First-principles data

Q: What does DFT-r2SCAN give for Mg5AgZn2 (Fmmm)?
A: The lattice parameter a is 9.923 Å, the lattice parameter b is 9.973 Å and the cell parameter along the c axis is 12.54 Å.

Q: What does DFT-r2SCAN give for SrHfSb2 (R-3m)?
A: The lattice parameter a is 4.288 Å, the cell parameter along the c axis is 22.66 Å, the volumetric mass density is 7.034 g/cm³, the mean nearest-neighbour distance is 3.034 Å and the shortest interatomic distance d_min is 2.945 Å.

Q: What does DFT-r2SCAN give for a substitutional Pb impurity at the Zr site (14-fold site) in Zr3AlN (Cmcm) (16.7% Pb)?
A: The lattice parameter a is 3.305 Å, the lattice parameter b is 11.60 Å, the cell parameter along the c axis is 9.607 Å, the mean distance between the dopant and its 2 nearest neighbours is 2.672 Å and the ΔV_atom/V_atom is 5.237 %.

Task: estimate the DFT-PBEsol result for Fe2PdNi6 (C2/m).
Answer: lattice parameter a 7.920 Å, lattice parameter b 3.535 Å, cell parameter along the c axis 7.520 Å, volumetric mass density 9.474 g/cm³, mean nearest-neighbour distance 2.448 Å and interaxial angle β in the conventional cell 108.3 degrees

Task: estimate the r²SCAN+D3(BJ) result for Sb substituting for Te in Ti3S5Te (P3m1) (1 in 4).
Answer: lattice parameter a 3.439 Å, cell parameter along the c axis 17.78 Å, mean distance between the dopant and its 3 nearest neighbours 2.876 Å and ΔV_atom/V_atom -0.427 %

Q: What does DFT-r2SCAN give for a substitutional Te impurity at the I site in Sr2H2BrI (P4mm) (1 in 8)?
A: The lattice parameter a is 4.272 Å, the cell parameter along the c axis is 7.997 Å, the mean distance between the dopant and its 18 nearest neighbours is 3.810 Å and the ΔV_atom/V_atom is -0.040 %.

Task: estimate the DFT-PBEsol result for Y3CoNi2 (P4/mmm).
Answer: lattice parameter a 3.312 Å and cell parameter along the c axis 9.990 Å

Task: estimate the DFT-r2SCAN result for a substitutional Hf impurity at the Ti site in TiWRu3Co3 (P4mm) (1 in 4).
Answer: lattice parameter a 3.713 Å, cell parameter along the c axis 7.444 Å, mean distance between the dopant and its 12 nearest neighbours 2.715 Å and ΔV_atom/V_atom 1.129 %

Task: estimate the DFT-r2SCAN result for Ag3Sn (P63/mmc).
Answer: lattice parameter a 6.016 Å, cell parameter along the c axis 4.819 Å, volumetric mass density 9.724 g/cm³, mean nearest-neighbour distance 2.957 Å and shortest interatomic distance d_min 2.946 Å
When Ag3Sn (P63/mmc) is measured, a = 2.98 Å (hcp). When Ag3Sn (Pmmn) is measured, the density is 9.83 g/cm³ (aged filings).

Q: What does DFT-r2SCAN give for Na3CrO4 (I-42m)?
A: The lattice parameter a is 5.059 Å, the cell parameter along the c axis is 9.094 Å, the volumetric mass density is 2.639 g/cm³, the mean nearest-neighbour distance is 1.924 Å and the shortest interatomic distance d_min is 1.704 Å.

Task: estimate the DFT-r2SCAN result for a substitutional Sb impurity at the Pt site in NbPt2 (Immm) (1 in 18).
Answer: lattice parameter a 2.819 Å, lattice parameter b 4.010 Å, cell parameter along the c axis 8.526 Å, mean distance between the dopant and its 12 nearest neighbours 2.885 Å and ΔV_atom/V_atom 1.540 %

Task: estimate the DFT-r2SCAN result for a substitutional Co impurity at the Cu site in Be2CuGaSe4 (I-42m) (1 in 4).
Answer: lattice parameter a 5.365 Å, cell parameter along the c axis 10.81 Å, mean distance between the dopant and its 4 nearest neighbours 2.381 Å and ΔV_atom/V_atom -0.004 %